crystal  space group  theory  density ρ [g/cm³]
AgCl4Nd  C2/c  r2SCAN+rVV10  4.29